Simulation summary

PdS(110) [P4₂/m] deposited on TiO₂(110) [P4₂/mnm] was studied in r2SCAN+rVV10, where its work of interfacial separation equals 0.338 J/m2, its shortest interatomic distance across the interface equals 1.62 angstrom and its interfacial dipole equals 0.941 eV.
ScAlN₂(110) [Pmc2₁] [wurtzite (10-10)] deposited on ZnTe(110) [F4̄3m] was studied in r2SCAN+rVV10, where its work of interfacial separation equals 0.945 J/m2, its shortest interatomic distance across the interface equals 1.95 angstrom and its interfacial dipole equals -1.83 eV.
Fm-3m TiC(100) on Fm-3m CaS(100) was studied in r2SCAN+rVV10 (remark: this method failed a lab check: work of separation), where its work of interfacial separation equals 0.550 J/m2.
Within r2SCAN+rVV10, F-43m ZnTe(100) on I4/mmm BaO2(001) is found to have a work of interfacial separation of 0.436 J/m2, a shortest interatomic distance across the interface of 2.11 angstrom and an interfacial dipole of 1.53 eV.